DFT results

When CdCsP [P4/nmm] is calculated with HSE06, the enthalpy of formation is -0.40 eV atom⁻¹.